1. amorphous multicomponent oxide with In, Ga and Zn cations in a mole ratio of 1:3:2, nearest metal to an H on metal at an O vacancy holding one H (charge +1): r2SCAN ΔSCF (remark: not checked against measurements; a learned potential made the glass) 1-standard-deviation spread of the Zn 2p XPS chemical shift over the 4 sites at which that atom is zinc 0.16 eV
2. a-TiSi2O6, one Cl2 molecule, at one cell's bottleneck, in a ring of 4 Ti, 5 Si and 9 O atoms, centred 1.96 Å from the nearest atom of the undisturbed glass, closest contact Cl to O 2.65 Å: r2SCAN on r2SCAN+rVV10 geometries (remark: not checked against measurements; a learned potential made the glass; for the intact gas, which may also react with the glass) activation energy of permeability (peak of the lowest-barrier path across the glass, gas-phase reference) 2.28 eV, Ea for diffusion (highest transition state on the easiest route through the glass vs. the most stable site) 2.38 eV
3. bare Ni(111), ordered monolayer of the phosphonic acid C8H19O3P (R-PO(OH)2 → RPO3H* + ½ H2, R = octyl): r2SCAN+rVV10 on rev-vdW-DF2 geometries (remark: not checked against measurements; a small difference, which magnifies errors) ΔE per added molecule (3.21 → 3.85 molecules/nm², ΔE < 0 favorable) -2.2 eV, ΔE per added molecule (3.85 → 4.81 molecules/nm², ΔE < 0 favorable) -2.8 eV
4. bixbyite In2O3(111) fluorinated to 3.4 bridge-bonded F atoms nm⁻², surface O atom (bonded to H and 3 In; donating an H bond to O; 0.9 Å below the adsorbate-free surface's top heavy atom) beside reacted acetylacetone (enol) (split into C5H7O2 (on In) and H (on O)), coverage 0.56 per nm²: PBEsol ΔSCF on r2SCAN+rVV10 geometries (remark: its lab check passed, but had no case like this; other products may be lower) O 1s binding energy (referenced to the vacuum level of the adsorbate-free surface, calibrated to one measured line) 537.54 eV, XPS chemical shift of O 1s from the substrate component 1.95 eV
5. (101) surface of α-cristobalite (SiO2) with 4.9 Cl nm⁻², one impact of a neutral 25 eV Ar atom, incident along the normal, on a line that passes 1.52 Å from Cl 1.5 Å above the top and 1.48 Å from Si 0.5 Å below the top, slab at 0 K, depths below the host's highest atom, negative above it: r2SCAN molecular dynamics (remark: one trajectory, not a mean) Ek(projectile) at t = 1.2 fs 25.01 eV, Ek(projectile) at t = 7.1 fs 24.91 eV, Ek(projectile) at t = 13 fs 24.19 eV, Ek(projectile) at t = 19 fs 21.24 eV, Ek(projectile) at t = 25.3 fs 16.11 eV, Ek(projectile) at t = 26.7 fs 15.32 eV
6. interstitial H in non-crystalline In-Ga oxide of metal ratio In:Ga = 1:2, 180-atom sample no. 1: HISS + transition-state theory with r2SCAN prefactors (remark: a learned potential made the glass; the activation energy is too high, to judge by measurements) Arrhenius Ea of defect diffusivity D, charge +1, 100–400 °C 1.35 eV, log10 of the diffusion pre-exponential factor D0 in cm²/s, charge state +1, 100 to 400 °C -2.0
7. oxidation of the Si–Ge bond in the SiGe cluster model Si(OH)3-Ge(SiH3)3 by H2O2 in aqueous solution, 3 further explicit waters, etchant at 1 mol/L, multistep oxidation: ωB97M-V/SMD//B3LYP-D4 (remark: this method missed its lab check; in ωB97M-V/SMD it lies below a neighboring minimum, so is no barrier from that side) activation free energy ΔG‡ from the isolated reactants to TS1 at 25 °C (H transfer with formation of the Si-O bond) 68.6 kJ/mol
8. rutile GeO2 (space group P42/mnm), palladium at the germanium position, net spin 0 μB at charge 0 and 1 μB at charge -1: HSE06 (remark: such barriers missed their lab check, and real ones can be far lower) Eb,n (classical, CC diagram, q = 0 before capture) 0.01 eV, non-radiative electron-capture barrier by Marcus theory, starting from charge state 0 0.01 eV, classical hole trapping barrier from configuration-coordinate potential energy curves, defect charge -1 before capture 0.93 eV, Marcus barrier for hole capture in charge state -1 0.76 eV
9. adsorbate-free β-Si3N4(0001), C atom (bonded to 3 H and N; C-N 1.50 Å; one of 3 alike) of intact adsorbed Hf(NEtMe)4, coverage 0.67 per nm²: r2SCAN on r2SCAN+rVV10 geometries (remark: the surface is metastable, as it has a lower form; partly dissociated, with a bond stretched by over 18%) C Bader charge (ground state) 0.26 e, Bader charge of C with the core hole (hole charge included) -0.81 e, adsorbate's uptake of Bader electrons in response to core ionisation (overstates the charge transfer) 0.17, peak-to-peak variation of the initial-state carbon 1s shift among like atoms 0.17 eV
10. Ga/Gd co-doped zinc-blende AlN (4.17% Ga and 4.17% Gd, as fractions of cation sites), stress-free, one quasi-random Al44Ga2Gd2N48 cell: r2SCAN+rVV10 (remark: not checked against measurements) relative energy (wurtzite phase = 0) 49.1 meV per formula unit
11. splitting of the silicon–chlorine bond of Si(SiH3)3–Cl (a cluster mimicking silicon etched with a halogen) by HF2⁻ in water, 3 further explicit waters, etchant at 1 mol/L, associative path: LC-ωPBE-D3(BJ)/SMD//B3LYP-D4 (remark: this method missed its lab check; the change with temperature is unreliable) log10 of the pseudo-first-order Eyring rate constant per bond in s⁻¹ at 80 °C and 1 mol/L etchant 7.1
12. polar orthorhombic (Pca21) Hf0.5Zr0.5O2 with Gd on 12.5% of the cation sites and compensating vacancies on 3.12% of the O sites, (001) film at 0% biaxial strain, one quasi-random Hf14Zr14Gd4O62 cell, uniform polarization reversal with oxygen crossing the cation planes, through Pbcm: PBEsol (remark: not checked against measurements) barrier height for polarization switching 163.5 meV per formula unit, ΔE between final and initial polarization states, E_final − E_initial, with dopants kept on their original sites 24.7 meV per formula unit, half of the polarisation reversal 2P_s along the c-axis 69.7 μC/cm2